Simulation summary

Task: estimate the PBE result for Si substituting for N (next to 3 Al and 1 Ga) in Ga7AlN2P6 [Cm] (1 in 6) (remark: doubtful: the moment doesn't fit the electron count, so bands are partly filled on this k-mesh).
Answer: net spin magnetic moment per cell 0.875 μB and maximum local spin moment 0.133 μB

Q: What does r²SCAN give for a phosphorus dopant on a sulfur site in a sheet of Nb₂CS₂ (7.14% P) (remark: doubtful)?
A: The workfunction is 5.8 eV.

Task: estimate the MACE-MPA-0 (machine-learned potential) result for Ta₄Nb₂CN₂ [#1].
Answer: enthalpy of formation -0.8 eV per atom

Q: What does PBEsol give for MgCu₃ [#166]?
A: The atomic volume is 13 Å3/atom.